Crystal	Symmetry	Method	Result
double perovskite Sr2InOsO6	-	r2SCAN shifted to the HSE06 gap	n(0) 2.15; ε∞ 4.62; real refractive index (589 nm) 2.25; long-wavelength birefringence 0.024; 589 nm birefringence 0.048; lowest photon energy with direct absorption coefficient α_dir ≥ 1 μm⁻¹ 2.79 eV
monoclinic K2InUBr6 (potassium indium uranium bromide)	No. 12	r2SCAN+U	heat of formation -1.65 eV atom⁻¹
monoclinic Zr3Ir7Si4 (zirconium iridium silicide)	No. 12	r²SCAN	Bader volume averaged over Zr sites 12.7 Å3; Bader volume averaged over Ir sites 19.7 Å3; Bader volume averaged over Si sites 9.7 Å3
monoclinic Ge2SiAs3	No. 12	r2SCAN+rVV10	effective mass of holes in the a direction 0.21 m₀; hole effective mass along b 0.65 m₀; hole effective mass mh* normal to the (001) plane 3.9 m₀